Computed values

Calculations on orthorhombic In3AgTe5 (C222, orthorhombic) with r²SCAN yield a crystallographic density Dx of 5.66 g/cm^3, an E_hull (compound itself excluded from the hull) of 5 meV atom⁻¹ and an atomization energy per atom of 2.80 eV atom⁻¹. With r²SCAN+rVV10, we obtain for tetragonal CdAgCsTe2 (I-4m2, tetragonal) a crystallographic density Dx of 6.10 g/cm^3, an E_hull (compound itself excluded from the hull) of -10 meV atom⁻¹ and an atomization energy per atom of 2.78 eV atom⁻¹. Calculations on monoclinic Fe2Rb7F11 (C2/c, monoclinic) with r²SCAN+U yield a crystallographic density Dx of 4.03 g/cm^3 and an E_hull (compound itself excluded from the hull) of 15 meV atom⁻¹. Calculations on BPH2F6 (P1) with r²SCAN+D4 yield a crystallographic density Dx of 2.27 g/cm^3 and an E_hull (compound itself excluded from the hull) of -4 meV atom⁻¹. With optB86b-vdW, we obtain for tetragonal zirconium silicon telluride (ZrSiTe) (P4/nmm, tetragonal) a crystallographic density Dx of 6.34 g/cm^3, an E_hull (compound itself excluded from the hull) of -49 meV atom⁻¹ and a DOS at the Fermi level of 0.13 per eV per atom. When ZrSiTe (P4/nmm) is measured, the density is 6.309 g/cm³ (tetragonal, X-ray density from lattice parameters). With PBE, we obtain for orthorhombic Pd11Mn3 (Cmmm, orthorhombic) a crystallographic density Dx of 10.49 g/cm^3, an atomization energy per atom of 3.95 eV atom⁻¹ and a DOS at the Fermi level of 0.97 per eV per atom. With r²SCAN+U, we obtain for CsNiCl3-type rubidium cobalt trichloride a crystallographic density Dx of 3.24 g/cm^3 and an E_hull (compound itself excluded from the hull) of -4 meV atom⁻¹. With PBE, we obtain for rhombohedral Ca4OCl6 (R3m, rhombohedral) a crystallographic density Dx of 2.22 g/cm^3 and an atomization energy per atom of 4.17 eV atom⁻¹. Calculations on AgMnCl4 (P21/c) with r²SCAN+U+rVV10 yield a crystallographic density Dx of 3.77 g/cm^3 and a DOS at the Fermi level of 0.347 per eV per atom. Calculations on cubic K2CsP (Fm-3m, cubic) with r²SCAN+rVV10 yield a crystallographic density Dx of 3.09 g/cm^3, an E_hull (compound itself excluded from the hull) of -4 meV atom⁻¹ and an atomization energy per atom of 1.90 eV atom⁻¹. Calculations on hexagonal Mn2BaH6 (P6/mmm, hexagonal) with r²SCAN yield a crystallographic density Dx of 4.10 g/cm^3, an E_hull (compound itself excluded from the hull) of -82 meV atom⁻¹, an atomization energy per atom of 2.84 eV atom⁻¹ and a DOS at the Fermi level of 0.24 per eV per atom. Calculations on B2 GaCo (Pm-3m, cubic) with r²SCAN yield a crystallographic density Dx of 9.17 g/cm^3, an E_hull (compound itself excluded from the hull) of -13 meV atom⁻¹, an atomization energy per atom of 3.97 eV atom⁻¹ and a DOS at the Fermi level of 0.31 per eV per atom.